Computed values

* half-Heusler NiTiSb, (331) surface plane: DFT-r2SCAN surface energy 1.2 J/m^2
* CaIrO3 in Pnma, (101) surface: DFT-r2SCAN surface energy 1.5 J/m^2
* PbSc3O in Pm-3m, no. 221, (100) surface plane: r²SCAN+rVV10 surface energy 1.1 J/m^2
* α-PtZr, (010) surface plane: r²SCAN+rVV10 surface energy 2.0 J/m^2
* In2Sc3Se6 in C2/m, no. 12, (001) surface plane: r²SCAN+rVV10 surface energy 0.2 J/m^2
* strontium hydroxide chloride (Sr(OH)Cl) in P63mc, no. 186, (10-10) surface plane: r²SCAN+rVV10 surface energy 0.5 J/m^2
* W3Ca2O8 in Cm, no. 8, (100) surface plane: r²SCAN+U (remark: perhaps lowered by a distortion) surface energy 1.0 J/m^2
* Hf4GaSi in P4/mcc, (210) surface: DFT-r2SCAN surface energy 2.4 J/m^2
* SmPrS3 in R-3, no. 148, (01-12) surface plane: r²SCAN+rVV10 surface energy 0.7 J/m^2
* T2-Al2MgC2, (0001) surface plane: r²SCAN+rVV10 surface energy 1.5 J/m^2
* Pd2Sb in Cmc21, no. 36, (150) surface plane: DFT-r2SCAN surface energy 0.9 J/m^2
* BaSrLuBiO6 in Pc, (001) surface: DFT-r2SCAN surface energy 1.1 J/m^2